| compound | case | theory | remark | result |
|---|---|---|---|---|
| SiO2/Si(111):As_Si, interface site, abrupt model | 1.95·10¹⁴ at./cm² | r2SCAN | energies inside the oxide are probably several eV too high; an idealized interface; this method failed its lab check | energy difference ΔE for Si-site substitution in bulk-like Si, measured from the main interface site 0.12 eV; substitutional dopant energy in the sixth silicon atomic layer from the interface, referenced to the primary interface site 0.16 eV; dopant energy on the Si lattice site in the third Si atomic layer from the interface, relative to the primary interface site 0.19 eV; E_rel (substitutional, Si atomic layer 2, main interface site = 0) 0.00 eV; relative energy when substituting for Si in the first Si atomic layer (main interface site = 0) 1.65 eV; energy difference ΔE (Si site in the bulk-like region of SiO2 minus main interfacial site) 6.47 eV |
| As_Ge or As_Si substitutional defect at the NiSi0.5Ge0.5(010)/Si0.5Ge0.5(001) interface | 1.62·10¹⁴ at./cm² | r2SCAN | a nearly equal site gives another shift; an idealized interface; this method failed its lab check | energy difference ΔE (Si site in the bulk-like region of Si0.5Ge0.5 minus main interfacial site) 0.74 eV; energy difference ΔE (Ge site in the bulk-like region of Si0.5Ge0.5 minus main interfacial site) 0.67 eV; energy at the Ge site in the seventh atomic layer of Si0.5Ge0.5 relative to the main interface site 0.54 eV; relative energy (substituting for Si in atomic layer 3 of Si0.5Ge0.5, vs. main interface site) 0.18 eV; E(Si site, 2nd Si0.5Ge0.5 atomic layer) − E(main interface site) 0.03 eV; energy change on moving the impurity from the main interface site to the Ge site in the first atomic layer of Si0.5Ge0.5 0.00 eV |
| Li in an interfacial interstitial site of the GaP/Si(001) heterostructure | 1.69·10¹⁴ at./cm² | HSE06 | - | ΔE (interstitial in Si bulk minus main interface site) -0.01 eV; energy difference, interfacial interstitial minus principal interface site 0.00 eV; energy difference, bulk interstitial in GaP minus principal interface site 0.37 eV |
| interfacial indium impurity on silicon lattice sites, NiSi(212) on Si(001) | 1.69·10¹⁴ at./cm² | r2SCAN | the contact is strongly strained; an idealized interface; this method failed its lab check | energy difference ΔE for Si-site substitution in bulk-like Si, measured from the main interface site 1.31 eV; relative energy (Si site in the 7th atomic layer of Si vs. main interface site) 1.28 eV; dopant energy on the Si lattice site in the third Si atomic layer from the interface, relative to the primary interface site 0.75 eV; relative energy when substituting for Si in the first Si atomic layer (main interface site = 0) 0.00 eV; E(Si site, 2nd NiSi atomic layer) − E(main interface site) 0.13 eV; relative energy (substituting for Si in atomic layer 3 of NiSi, vs. main interface site) 0.10 eV |
| Sn_Al or Sn_Ga at the Al0.5Ga0.5As/GaAs(001) interface | 1.56·10¹⁴ at./cm² | r2SCAN | - | energy difference ΔE (Al site in the bulk-like region of Al0.5Ga0.5As minus main interfacial site) 0.08 eV; energy difference ΔE (Ga site in the bulk-like region of Al0.5Ga0.5As minus main interfacial site) -0.03 eV |
| interfacial germanium impurity on silicon lattice sites, WSi2(110) on Si(111) | 1.95·10¹⁴ at./cm² | r2SCAN | the contact is strongly strained; an idealized interface; this method failed its lab check | energy difference ΔE for Si-site substitution in bulk-like Si, measured from the main interface site 0.04 eV; substitutional dopant energy in the sixth silicon atomic layer from the interface, referenced to the primary interface site 0.04 eV; dopant energy on the Si lattice site in the third Si atomic layer from the interface, relative to the primary interface site 0.02 eV; E_rel (substitutional, Si atomic layer 2, main interface site = 0) 0.00 eV; relative energy when substituting for Si in the first Si atomic layer (main interface site = 0) 0.11 eV; energy difference ΔE (Si site in the bulk-like region of WSi2 minus main interfacial site) 0.93 eV |
| Pd in place of Ni at the interface of NiSi0.5Ge0.5(010) on Si0.5Ge0.5(001) | 1.62×10¹⁴ per cm² | r2SCAN | an idealized interface; this method failed its lab check | energy difference ΔE (Si site in the bulk-like region of Si0.5Ge0.5 minus main interfacial site) 1.91 eV; energy difference ΔE (Ge site in the bulk-like region of Si0.5Ge0.5 minus main interfacial site) 1.84 eV; E(Ni site, 2nd NiSi0.5Ge0.5 atomic layer) − E(main interface site) 0.00 eV; relative energy (substituting for Ni in atomic layer 3 of NiSi0.5Ge0.5, vs. main interface site) 0.36 eV; energy difference ΔE (Ni site in the bulk-like region of NiSi0.5Ge0.5 minus main interfacial site) 0.26 eV |
| interfacial S occupying an Ge-or-Si site in the CoSi2(001)/Si0.5Ge0.5(001) contact | 1.62·10¹⁴ at./cm² | HSE06 | another sort of site lies lower; a nearly equal site gives another shift; the contact is strongly strained; a lone dopant may differ; an idealized interface; the same calculation in r2SCAN failed its lab check | energy difference ΔE (Ge site in the bulk-like region of Si0.5Ge0.5 minus main interfacial site) 1.68 eV; relative energy (substituting for Si in atomic layer 3 of Si0.5Ge0.5, vs. main interface site) 1.21 eV; energy change on moving the impurity from the main interface site to the Si site in the first atomic layer of CoSi2 0.00 eV; energy difference ΔE (Si site in the bulk-like region of CoSi2 minus main interfacial site) 0.69 eV |